| Formula | Space group | System | Functional | Longest B bond length in the first coordination shell [Å] | ε⊥ (normal to the (001) plane) [%] |
|---|---|---|---|---|---|
| AlB2N3 | Cmc2_1 | biaxial ε∥ = +1%, (001) plane | r²SCAN | 1.656 | -0.559 |